Calculated properties

HSE06-D3(BJ)//r²SCAN+rVV10 run on a-HfO₂ (6.7 OH/nm²), full inhibitor layer of dichlorodimethylsilane (bound by SiMe2Cl2 + H* → SiC2H6Cl* + HCl), 1.19 nm² cell, 3.3 molecules per nm² (remark: r2SCAN+rVV10 missed its lab check on layers' densities and losses; one patch of a glass that a learned potential made) finished: mean ΔEr per molecule = -0.48 eV